Calculated properties

r²SCAN predicts that FePtCu2 in I4/mmm has a site moments (Fe) of 3.27 μB, a site moments (Pt) of 0.28 μB and a site moments (Cu) of 0.07 μB.
r²SCAN gives NiPt2Au in P4/mmm a site moments (Ni) of 1.11 μB and a site moments (Pt) of 0.31 μB.
r²SCAN predicts that Sc2Cu2Zn in Immm has a site moments (Sc) of 0.05 μB.
r²SCAN predicts that RbPuIrO6 in C2/m has a site moments (Ir) of -0.36 μB.
r²SCAN gives LiUZrS4 in Imma a site moments (U) of 2.27 μB and a site moments (Zr) of 0.21 μB.
r²SCAN gives RhSnF6 in P-1 a site moments (Rh) of 0.71 μB.
r²SCAN predicts that AgMnIrO6 in P-31c has a site moments (Mn) of 2.39 μB, a site moments (Ir) of -0.69 μB and a site moments (O) of -0.11 μB.
r²SCAN gives K5Np3O12 in P-62m a site moments (Np) of 0.60 μB.
r²SCAN gives NiAs-type CrTe a site moments (Cr) of 3.86 μB and a site moments (Te) of -0.15 μB. In experiments on it, the ordered moment is 2.45 μB (NiAs type, for Cr).
r²SCAN gives Fe6RhPd5 in Immm a site moments (Rh) of 0.86 μB.
r²SCAN predicts that FePd8Au3 in P-1 has a site moments (Fe) of 3.63 μB.
r²SCAN gives Fe5Co in P-3m1 a site moments (Co) of 1.95 μB.
r2SCAN+rVV10 predicts that GdUH2I4 in P-6m2 has a site moments (U) of 2.36 μB.
r²SCAN predicts that BaSrRhO3 in C2/m has a site moments (Rh) of 0.58 μB.
r²SCAN gives CoMn2FeN4 in I-4 a site moments (Co) of 2.13 μB, a site moments (Fe) of 3.12 μB and a site moments (N) of 0.18 μB.
r2SCAN+rVV10 gives Ce3TcI3 in P21/m a site moments (Tc) of -0.14 μB.